- cubic O3RaTi (Pm-3m, cubic): DFT (LDA) volume 12.8 Å³ per atom
- orthorhombic Al2BInP4 (Amm2, orthorhombic): GFN1-xTB (tight binding) volume 20.2 Å³ per atom
- PbSeS (Ima2): PET-MAD-S 1.6 (machine-learned potential) volume 25.7 Å³ per atom
- cubic NiSiTa (F-43m, cubic), -2% (001) biaxial strain: DFT-HSE06 volume 14.5 Å³ per atom